[r2SCAN meta-GGA] Sc5Cu2 (space group C2/c): CIELAB lightness = 78, CIELAB a* = -2, b* coordinate in CIELAB colour space = 7, metric chroma C*_ab = 7